Calculated properties

[DD-r2SCAN] baddeleyite-type HfO2, N_i, overall spin moment 1 μB when the defect charge is 0, 0 μB when it is -1 (remark: such values missed their lab check): vertical emission energy for radiative electron capture at charge state 0 = 1.65 eV, E_opt (vertical), electron photoionization to the conduction band from charge -1 = 5.13 eV